W₂Se₃Te (P3̄m1) by rVV10 => lattice constant a 3.411 Å, lattice constant c 26.95 Å, density 8.956 g/cm³, mean distance to the nearest neighbour 2.610 Å, shortest distance from Se to its first shell of neighbours 2.578 Å, longest distance from Se to its first shell of neighbours 2.586 Å
MgRe₄O₈ (R3̄m) by MS2 => computed band gap 0.00 eV
CoNiAs₂ (P3̄m1), under uniaxial strain of -0.8% in the [112̄0] direction by PBE => mean transverse strain 0.285 %
HfNb₅C₅ (Cm) by PET-OMat-S (machine-learned potential) (remark: without LO-TO splitting) => highest zone-center phonon 684 cm-1
YSc4N5 (Immm) by PET-MAD-S 1.6 (machine-learned potential) => formation energy -2.14 eV/atom
Pb4C3Ge (P-4m2), +1% biaxial strain in the (001) plane by PBEsol => density of states within about 0.2 eV of the Fermi level 0.175 states/eV per atom, mean in-plane stress, positive in tension 0.956 GPa
Ge₂Sb₂Se₅ (Cm), -0.8% isotropic strain within the (010) plane by r2SCAN => longest distance from Ge to its first shell of neighbours 3.224 Å, strain normal to the (010) plane 0.074 %
La2ScInO6 (P4/mmm) by r2SCAN (remark: doubtful) => hole mass (harmonic mean over directions) 1.127 m_e
InGaAs₂ (Cm), under uniaxial strain of +1.6% in the [010] direction by PBE0 => computed band gap 1.32 eV [experiment: Ga0.5In0.5As (alloy): band gap = 0.8 eV (polycrystal, 100 K, direct, n = 5e16 to 2.5e18 cm-3, photoconductivity)]
SiC₂ (P3̄m1), +1% equibiaxial strain in (0001), other strain components zero by non-SCC DFTB (tight binding) => energy relative to the unstrained cell 3.477 meV/atom, mean in-plane stress, positive in tension 5.806 GPa
GeSc₄Te₇ (P3̄m1) by rev-vdW-DF2 => density 5.429 g/cm³, mean distance to the nearest neighbour 2.887 Å, lattice constant a 4.128 Å, lattice constant c 23.74 Å, mean distance from the Sc site to its 6 nearest neighbours 2.942 Å
AuInS₂, two-dimensional structure, lattice parameters set to AuInSe₂ values by PET-OMAD-S (machine-learned potential) => lowest optical phonon at the zone centre (negative if imaginary) 20.84 cm⁻¹